Simulation summary

4H-SiC (P63mc), Ni on Si's site, 4H polytype, hexagonal (h) Si site, charge -1, 3 unpaired electrons, no free-carrier scattering, 1e20 defects/cm³; r²SCAN + T-matrix and Boltzmann transport (remark: this method missed its lab check on dopants that give free carriers; the defect's scattering is probably a little low; leaves out scattering by the defect's spin or reorientation); lattice thermal conductivity at 300 K (perpendicular to c) 229 W/(m K); lattice thermal conductivity at 300 K (along c) 202 W/(m K)